Computed values

At the level of a mean-field microkinetic model on RPBE//rev-vdW-DF2 (worse than guessing on published processes), thermal ALD of IrAl on Al/Ir-terminated IrAl(110) from Ir(Me-amd)(CO)2, then Al(C2H5)3 (doses: 10 Pa for 2 s then 100 Pa for 10 s, with 5 s purges, Me-amd: N,N'-dimethylacetamidinate) (remark: this model missed its lab check; growth from the precursor alone may be false; the precursor already loosens a ligand as it lands; the model has no sink for the precursor's carbon, so any that stays limits growth; unlimited, CVD-like growth from an endless supply of gas, off the film's composition, with solid C favoured) shows a net growth per cycle of iridium at a deposition temperature of 300 °C of 55 atoms/nm².
According to a mean-field microkinetic model on rev-vdW-DF2 (worse than guessing on published processes), thermal ALD of Ir on Ir(100) from IrCp(CO)2, then O3 (doses: 10 Pa for 2 s then 100 Pa for 10 s, with 5 s purges) (remark: this model missed its lab check; the precursor already loosens a ligand as it lands; the model has no sink for the precursor's carbon, so any that stays limits growth; etching; that may be false, as this functional puts deposition too far uphill; the outcome rests on a by-product's vapour pressure, which is very unsure; etching may be this functional's error) has a net growth per cycle of iridium at a deposition temperature of 400 °C of -2.7 atoms/nm².